First-principles data

cubic SrTiO$_{3}$(110) covered by tetragonal Tb$_{2}$O$_{2}$Te(103); r2SCAN+rVV10 with HSE06 band edges (remark: 4f levels left out); valence band offset of Tb$_{2}$O$_{2}$Te with respect to SrTiO$_{3}$ 2.63 eV; conduction band offset of Tb$_{2}$O$_{2}$Te with respect to SrTiO$_{3}$ 1.06 eV
Pnnm CuSe2(101) on P3m1 CuScS2(11-20); r2SCAN+rVV10; shortest interatomic distance across the interface 2.37 Å; interface dipole 0.265 eV
tetragonal CuGaS$_{2}$(101) covered by trigonal HfSe$_{2}$(0001); r2SCAN+rVV10; interface separation energy 0.243 J/m²; shortest interatomic distance across the interface 2.52 Å; interface dipole -0.0965 eV
orthorhombic Cu$_{3}$Sn(001) on an orthorhombic Bi$_{2}$TeO$_{6}$(110) substrate; r2SCAN+rVV10 with HSE06 band edges (remark: this method failed a lab check: a barrier's change between two metals on one substrate); electron barrier height 0.0159 eV; hole barrier height 2.95 eV
hexagonal MoTe$_{2}$(0001) covered by cubic SrO(100); r2SCAN+rVV10 with HSE06 band edges; valence band offset of SrO with respect to MoTe$_{2}$ -0.150 eV; conduction band offset of SrO with respect to MoTe$_{2}$ 3.42 eV
Au(001) on SrO-ended SrTiO3(001) (cubic perovskite structure); r2SCAN+rVV10; interlayer distance at the interface 2.61 Å
In$_{0.4375}$Al$_{0.25}$Ga$_{0.3125}$As$_{0.875}$P$_{0.125}$/In$_{0.125}$Al$_{0.125}$Ga$_{0.75}$P heterostructure, pseudomorphic on GaAs(001); HSE06 with spin–orbit coupling; conduction band offset of In$_{0.125}$Al$_{0.125}$Ga$_{0.75}$P with respect to In$_{0.4375}$Al$_{0.25}$Ga$_{0.3125}$As$_{0.875}$P$_{0.125}$ 0.165 eV; valence band offset of In$_{0.4375}$Al$_{0.25}$Ga$_{0.3125}$As$_{0.875}$P$_{0.125}$ with respect to In$_{0.125}$Al$_{0.125}$Ga$_{0.75}$P 0.335 eV; theoretical band gap of In$_{0.4375}$Al$_{0.25}$Ga$_{0.3125}$As$_{0.875}$P$_{0.125}$ 1.30 eV; theoretical band gap of In$_{0.125}$Al$_{0.125}$Ga$_{0.75}$P 1.80 eV
rhombohedral MoS$_{2}$(0001) covered by Cu3Au-type NbIr$_{3}$(111); r2SCAN+rVV10; shortest interatomic distance across the interface 2.34 Å; interface dipole 0.537 eV